Simulation summary

BaCa3Ge4O12 (space group Pm) was studied in rigid-ion Morse (force field) (remark: doubtful), where its lowest ω_opt(Γ) (< 0 if imaginary) equals 75.41 cm-1. FeCoNi2 (space group Pmmm) was studied in SevenNet-l3i5 (machine-learned potential), where its lowest ω_opt(Γ) (< 0 if imaginary) equals 104.3 cm-1.